Crystal & Symmetry & Method & ⟨q_Bader⟩(Ni) [e] & ⟨q_Bader⟩(V) [e] & ⟨q_Bader⟩(S) [e] \\
\hline
NiV2S4 & C2/m & DFT-r2SCAN & 0.82 & 1.50 & -0.96 \\